* gaseous HfOBr⁻, anion of: bromooxohafnium: ωB97M-V//ωB97X-D3(BJ) ground-state spin multiplicity 1
* elementary step SiBr4* + * → SiBr3* + Br* on NbSi2(10-12) with Si termination: harmonic transition-state theory on rev-vdW-DF2 (remark: this method missed its lab check on barriers) log10 of the forward rate constant in s⁻¹ (200 °C) 9.9, log10 of the forward rate constant in s⁻¹ (300 °C) 10.3, log10 of the forward rate constant in s⁻¹ (400 °C) 10.7, log10 of the backward rate constant in s⁻¹ (300 °C, per site at unit coverages) -3.5, log10 of the reaction probability per collision from the gas (300 °C) -2.2
* Si(100)-(2×1):F with one F per dimer atom, etch step F2(g) → F (on a further Si) + F (on the site's neighbour Si and the site's own Si), with the surface's Si-Si (the named bond) parted (the first reaction of F2 near the Si-Si back bond of (*Ge)(*Si)(*SiF)SiF; Ge in place of one of the site's Si neighbours), cell area 1.18 nm²: r2SCAN+rVV10 change in the cell's outward dipole (with the products adsorbed, from the surface before the step) -0.01 e Å
* gas-phase reaction AlCl3 + H2O → AlCl2(OH) + HCl: transition-state theory on ωB97M(2)//ωB97M-V (remark: not checked against measurements; the saddle lies below the separated products; the reactants first form a complex; the barrier from the reactants' complex may be much higher) log10 of the rate per molecule in s⁻¹ under 100 Pa of the co-reactant (200 °C) 4.8, log10 of the rate per molecule in s⁻¹ under 100 Pa of the co-reactant (300 °C) 4.5, log10 of the rate per molecule in s⁻¹ under 100 Pa of the co-reactant (400 °C) 4.4
* a-SiO2 (4.1 OH/nm²), reaction C2H3O2* + H2O → AcOH + OH* at a full inhibitor layer of acetic acid (bound by AcOH + OH* → C2H3O2* + H2O; 3.4 per nm²), surface cell area 1.45 nm²: rev-vdW-DF2//r2SCAN+rVV10 (remark: r2SCAN+rVV10 missed its lab check on layers' densities and losses; one patch of a glass that a learned potential made; the slab has a lower form) reaction energy (from the separated reactants to the adsorbed products) -0.47 eV, reaction energy (from the separated reactants to the separated products) 0.10 eV, desorption energy of the gaseous product 0.57 eV
* GaN (0001) growth surface, 2×2, with N adatoms and H surface coverage, neutral As atom on N's site, 1.05 nm² supercell: rev-vdW-DF2//r2SCAN+rVV10 (remark: r2SCAN+rVV10 missed its lab check) segregation energy from the sixth atomic layer to an adatom's place (negative if favourable) -3.06 eV, segregation energy from the sixth atomic layer to the second atomic layer (negative if favourable) -3.45 eV, segregation energy from the sixth atomic layer to the fourth atomic layer (negative if favourable) -0.30 eV
* Ta segregated at the Σ9 (221)[1-10] symmetric tilt grain boundary in bcc Mo, solute replacing Mo at 2.7 Å from the GB plane, coverage of 1 atom per 0.89 nm²: DFT-r2SCAN (remark: this method missed its lab check) segregation energy from a substitutional site in bulk Mo (negative if bound) 0.04 eV
* 1H-MoTe2 monolayer, free-standing, with one top-side Te point vacancy and one Ni atom: RPBE on r2SCAN+rVV10 geometries (remark: not checked against measurements) barrier to pass through the sheet from where it lands (from above) 0.98 eV, barrier to pass through the sheet from where it lands (from below) 0.17 eV
* hcp Re (space group P63/mmc), (10-11) top surface, current along [-12-10], single crystal with fully diffuse surfaces: PBEsol + a Boltzmann size-effect model (remark: not checked against measurements; the lattice has imaginary phonons at 295 K in one or more functionals) square-wire resistivity at 295 K (5 nm wide) 29.4 μΩ cm, square-wire resistivity at 295 K (10 nm wide) 21.5 μΩ cm, square-wire resistivity at 295 K (20 nm wide) 17.6 μΩ cm
* 4H-SiC, Os_{Si}, h configuration on the Si sublattice, M(q = 0) = 0 μ_B, M(q = -1) = 1 μ_B: DFT-HSE06 (remark: such values missed their lab check) emission width at 0 K (hole capture at charge -1) 0.37 eV
* α-AlF3(01-12) carrying one AlF3 adspecies, ligand transfer F* + HCOOH → HCOO* + HF, which hands HCOO to the added Al atom (originally bonded to 5 F), 1.92 nm² supercell: RPBE//r2SCAN+rVV10 (remark: not checked against measurements; the product has a lower form) reaction energy (from the separated reactants to the separated products) 0.66 eV, desorption energy of the gaseous product 0.88 eV
* free pair of neutral iridium atoms, energetically most favorable electronic state identified: scalar-relativistic r2SCAN energy of the next electron configuration found above the lowest (2 Å apart) 0.41 eV, energy of the next electron configuration found above the lowest (2.2 Å apart) 0.22 eV
* missing oxygen atom in amorphous In-Zn oxide with an In-to-Zn atomic ratio of 1:1, model 1 (162 atoms/cell): HSE06 (relaxed in HSE06) (remark: a learned potential made the glass; not checked against measurements; corrected for the glass's own relaxation) long-range migration barrier from the deepest site (charge +2) 1.19 eV
* the gas-phase dissociative ionization e⁻ + PF5 → PF4⁺ + F + 2 e⁻: ωB97M-V//ωB97X-D3(BJ) (remark: not checked against measurements) thermochemical threshold energy at 0 K 13.13 eV
* amorphous phase of In-Ga-Zn-O with 4:1:1 cation stoichiometry, O atom (neighbours Zn at 1.94 Å (which has 5 O), In at 2.10 Å (6 O), In at 2.19 Å (6 O), In at 2.27 Å (6 O)), defect-free, melt-quenched sample 4, broadened by 1 eV, energy scale aligned to the experimental peak of ZnO: r2SCAN with half a core hole (remark: not checked against measurements; a learned potential made the glass) peak cross-section of the O K-edge absorption (1st of 2 peaks) 0.83 Mb, peak cross-section of the O K-edge absorption (2nd of 2 peaks) 1.22 Mb
* Ge diffusion in the Σ9 symmetric tilt grain boundary of fcc Au with (221) boundary plane and [1-10] tilt axis: DFT-r2SCAN (remark: this method missed its lab check) energy of the substitutional Ge above the most stable state of Ge there 0.00 eV, energy of the pair of substitutional Ge and a vacancy on Au sites above the most stable state of Ge there 0.23 eV, energy of the Ge interstitial or interstitialcy above the most stable state of Ge there 0.15 eV
* In-doped wurtzite GaN with In on 33.3% of cation sites, (0001)-oriented film at +1% biaxial strain, single Ga32In16N48 special quasirandom structure: DFT-PBEsol (remark: the same calculation in r2SCAN+rVV10 missed its lab check) optical permittivity perpendicular to c 7.01, optical permittivity along c 7.18
* surface reaction NO(ads) → N(ads) + O(ads) on Al/Co-terminated CoAl(110): RPBE//rev-vdW-DF2 activation barrier from the adsorbed reactant 0.59 eV
* orthorhombic GeAsSe (space group Pnna), I_{Se}, growth conditions chosen to minimise the dopant's formation energy, chemical potentials of -1.06 eV (I) and -0.5 eV (Se) referenced to the elements: r2SCAN+rVV10 with HSE06 band edges (remark: not checked against measurements) formation energy with Fermi level at valence band top (charge +1) 0.45 eV, formation energy with Fermi level at valence band top (charge 0) 2.08 eV, formation energy with Fermi level at valence band top (charge -1) 3.57 eV, formation energy with Fermi level in mid gap 1.59 eV
* amorphous phase of In-Ga-Zn-O with 1:1:2 cation stoichiometry, O atom (of a hydroxyl; neighbours Ga at 2.07 Å (which has 5 O), In at 2.21 Å (6 O), In at 2.46 Å (5 O); H at 0.986 Å; 0.99 Å from the defect) at interstitial H (charge -1; as a hydroxyl; nearest metals Ga at 2.5 Å, In at 2.7 Å, Ga at 2.8 Å, In at 3.0 Å and Zn at 3.1 Å): HSE06 ΔSCF on r2SCAN geometries (remark: a learned potential made the glass; the structure isn't a minimum in HSE06; metals trap two of the electrons, and in HSE06 such forms are almost never as stable as charge +1; includes a lasting rearrangement of the glass; without the cell's charged background, about 0.2 eV higher per unit of positive charge) core-level O 1s binding-energy shift (relative to its element's mean in the defect-free film) 1.33 eV
* bare copper(111), MoCl5 adsorbed on a full inhibitor layer of pyridine (bound by pyridine → C5H4N* + ½ H2; 4.7 per nm²), cell footprint 1.48 nm², gas pressure set to 10 Pa: transition-state theory on r2SCAN+rVV10 (remark: not checked against measurements; each molecule is taken to wait as the bound ion; the adsorbed precursor is ionized, so this holds only at about one per cell; with estimated vibrations) log10 of the equilibrium fractional coverage by the intact molecule, ignoring reactions (400 °C) 0.0
* amorphous phase of In-Ga-Zn-O with 1:3:2 cation stoichiometry, O atom (of a hydroxyl; neighbours Ga at 1.94 Å (which has 5 O), Ga at 2.00 Å (5 O); H at 0.971 Å; 0.97 Å from the defect) at an O vacancy holding two H (charge +2; as one H on metal and a hydroxyl; the missing O was bonded to 1 In, 1 Ga and 2 Zn; nearest metals Ga at 1.7 Å, Zn at 2.1 Å, Zn at 2.3 Å, In at 2.8 Å and Ga at 3.5 Å): LAK ΔSCF on r2SCAN geometries (remark: a learned potential made the glass; without the cell's charged background, about 0.2 eV higher per unit of positive charge) core-level O 1s binding-energy shift (relative to its element's mean in the defect-free film) 2.26 eV
* InGaZnO4 in a low-density amorphous state at 5.53 g/cm³, O atom (bonded to 3 In and 1 Ga; 3.21 Å from the defect) at an O vacancy holding one H (charge -1; as H on metal; the missing O was bonded to 3 In and 1 Ga; nearest metals Ga at 1.9 Å, In at 2.6 Å, In at 2.7 Å, In at 3.1 Å and Ga at 3.2 Å): DFT-r2SCAN (remark: not checked against measurements; a learned potential made the glass; metals trap two of the electrons, and in HSE06 such forms are almost never as stable as charge +1; includes a lasting rearrangement of the glass; without the cell's charged background, about 0.2 eV higher per unit of positive charge; with the core hole its sign may differ) initial-state O 1s binding-energy shift (relative to its element's mean in the defect-free film) -0.25 eV, initial-state O 1s binding-energy shift (relative to the same atom without the defect) -0.16 eV
* monoclinic B4C (space group Cm), O_{C}, at the 2a Wyckoff position with 4 B nearest neighbours, average distance 1.56 Å: DFT-HSE06 distance from the O atom to its nearest neighbour, B (charge +2) 1.52 Å, displacement of the O atom from the lattice site (charge +2) 0.24 Å, distance from the O atom to its nearest neighbour, B (charge 0) 1.43 Å, displacement of the O atom from the lattice site (charge 0) 0.67 Å
* an isolated pair of neutral Re and Bi atoms, lowest electronic state found: scalar-relativistic r2SCAN energy of the next electron configuration found above the lowest (0.45 Å apart) 0.96 eV, energy of the next electron configuration found above the lowest (0.5 Å apart) 0.53 eV, energy of the next electron configuration found above the lowest (1.5 Å apart) 0.27 eV, energy of the next electron configuration found above the lowest (1.6 Å apart) 0.91 eV, energy of the next electron configuration found above the lowest (1.8 Å apart) 0.46 eV, energy of the next electron configuration found above the lowest (2 Å apart) 0.50 eV
* (100)-(2×1) Si0.5Ge0.5 with one H on each dimer atom, etch step (*Ge)GeF3 + HF(g) → *GeH + GeF4(g) (HF breaking the last Ge-Ge back bond; once the site has reacted with 2 HF), 1.22 nm² supercell: rev-vdW-DF2//r2SCAN+rVV10 (remark: r2SCAN+rVV10 missed its lab check on barriers; a lower path may exist; one random arrangement of the alloy) activation barrier (from the adsorbed state) 2.08 eV, transition-state energy (relative to the separated reactants) 1.69 eV, reverse barrier (from the adsorbed products) 1.43 eV
* r-TiO2 (rutile phase), (101) film strained 50% of the way to the lattice of SnO2, space group P1, the ideal rutile cell's axes, single domain at 0 K and fixed strain: DFT-PBEsol (remark: the same calculation in r2SCAN+rVV10 missed its lab check; undoped rutile TiO2 comes out much too soft) lowest principal static permittivity 121, middle principal static permittivity 141, highest principal static permittivity 471
* (21-34) twin boundary in A3 Os: DFT-r2SCAN radius of the largest interstitial hole, to the nearest nucleus 2.17 Å
* gas-phase reaction Zr(OtBu)4 + NH3 → Zr(NH2)(OtBu)3 + tBuOH: ωB97M(2)//PBE0-D3(BJ) (remark: not checked against measurements; the saddle lies below the separated products; the barrier from the reactants' complex may be much higher) activation enthalpy at 298 K (one step, from separated reactants) 39.0 kJ/mol
* near-interface interstitial H atom in the pseudomorphic Al0.5Ga0.5N-on-GaN(0001) stack, 2.4 Å into the Al0.5Ga0.5N from interface 1, the Ga face, (0001), of GaN against Al0.5Ga0.5N, bonded to 1 N at charge +1, bonded to 2 Al + 1 Ga at charge -1: DFT-HSE06 (remark: one site in one model; its depth differs with its charge; this method missed its lab check) transition level above valence band of GaN (+1/-1) 2.78 eV, transition level below conduction band of GaN (+1/-1) 0.43 eV, transition level above valence band of Al0.5Ga0.5N (+1/-1) 3.09 eV, transition level below conduction band of Al0.5Ga0.5N (+1/-1) 1.06 eV
* cubic Rh (space group Fm-3m), vacancy-assisted Al migration, Rh-site substitutional–vacancy pair, vacancy also on the Rh site: PBEsol on r2SCAN geometries (remark: not checked against measurements) migration barrier (in all three dimensions) 1.84 eV, top of the highest hop in which the guest moves (above the lowest guest-vacancy pair) 0.78 eV, solute-vacancy binding energy (positive if they attract) 0.08 eV
* an isolated pair of neutral Ca and Sb atoms, lowest electronic state found, relative to the separate atoms: scalar-relativistic Hartree-Fock (remark: not checked against measurements) interaction energy (0.25 Å apart) 10517.8 eV, interaction energy (0.3 Å apart) 6898.8 eV, interaction energy (0.35 Å apart) 4654.6 eV, interaction energy (0.4 Å apart) 3273.3 eV, interaction energy (0.45 Å apart) 2382.5 eV, interaction energy (0.5 Å apart) 1787.3 eV